Simulation summary

ScOF (F4̄3m) | B1WC | minimum optical phonon frequency ω_min at the Γ point (imaginary modes negative): 281.5 cm⁻¹
TaBTe (R3̄m) | HSE06+D3(BJ) | minimum optical phonon frequency ω_min at the Γ point (imaginary modes negative): 86.08 cm⁻¹